Simulation summary

## Co4Ni3Cu3 (space group P3m1)
PBEsol results
unit-cell parameter a: 2.466 Å
lattice parameter c: 20.28 Å

## LiCo6Ge6 (space group P-31m)
r2SCAN results
unit-cell parameter a: 5.008 Å
lattice parameter c: 7.550 Å